Formula & Space group & Case & Functional & Remark & Result \\
\hline
K$_{2}$PdO$_{2}$ & Cmc2$_{1}$ & neutral Li interstitial defect, 30-atom simulation cell & r2SCAN & - & calculated width of the largest electronic gap close to E$_{F}$ 0.989 eV; calculated E$_{LUMO}$ − E$_{HOMO}$ 0.320 eV \\
Cd3Hg2S4Te & Imm2 & (100) surface, 8.5 Å film & HSE06 & - & average nearest-neighbor distance 2.527 Å; vertical distance between the film's topmost and bottommost nuclei 7.489 Å; min. internuclear distance 2.475 Å \\
VPdAu(110) surface & I4mm & 5.8 Å thick & PBEsol & - & average nearest-neighbor distance 2.585 Å; vertical distance between the film's topmost and bottommost nuclei 4.099 Å; min. internuclear distance 2.463 Å \\
PbRuTeO6 & P312 & neutral Li interstitial, 27-atom cell, from the pure elements & LDA & doubtful: it includes the strain energy of another functional's geometry & E$_{f}$ -2.77 eV \\
SrRu2GeP & I4mm & neutral Ge interstitial, 25-atom cell, from the pure elements & PBEsol & - & E$_{f}$ 3.25 eV \\
SrCo$_{2}$Ga$_{5}$(100) surface & Immm & 5.9 Å thick & HSE06 & - & calculated bandgap 0.00 eV \\
ordered AlP$_{0.5}$Sb$_{0.5}$ & R3m & Ge incorporated on the Sb sublattice (site 2 of 2), 1 out of 8 & SCAN & doubtful & total spin moment m$_{s}$ of the cell 0.362 μB; highest spin moment of any atom 0.043 μB \\
Al5As3Sb2 & Cm & (010) surface, 8.3 Å film & MS0 & - & ionization potential 5.41 eV \\
VCo$_{3}$ & Pm$\bar{3}$m & Bi incorporated on the vanadium sublattice, 1 out of 8 & r2SCAN & - & ΔE$_{sub}$ 3.19 eV \\
Cu$_{3}$AsSe$_{4}$ & Pmn2$_{1}$ & - & PBEsol & - & electronic density of states near the Fermi level (within about 0.4 eV) 0.391 states/eV per atom \\
MgTi$_{5}$Ni$_{6}$ & C2/m & neutral Mg-on-Ti antisite (site 3 of 3), 24-site supercell, all Δμ = 0 relative to the elemental phases & r2SCAN+rVV10 & doubtful: it includes the strain energy of another functional's geometry & E$_{f}$ -0.12 eV \\
SbSe & C2/m & 2D sheet, layer number N = 1 & HSE06+D3(BJ) & doubtful: it includes the strain energy of another functional's geometry & E$_{f}$ 0.04 eV/atom \\
Fe$_{8}$Ir & I4/mmm & - & N12 & - & electronic density of states near the Fermi level (within about 0.2 eV) 0.831 states/eV per atom; near-E$_{F}$ spin polarization 15.39 %; highest spin moment of any atom 2.491 μB \\
TaNb$_{2}$W$_{2}$Mo & Cmmm & - & PET-OMat-S (machine-learned potential) & - & cell volume per atom 17.0 A^3/atom \\
zircon-type YbVO$_{4}$(100) surface & - & 3.5 Å thick & HSE06 & doubtful: this k-mesh is coarse for a metal & ionization potential 8.13 eV \\
CaCu$_{2}$GeS$_{4}$(100) surface & I$\bar{4}$2m & 8.7 Å thick & r2SCAN+rVV10 & - & electron affinity χ 3.79 eV \\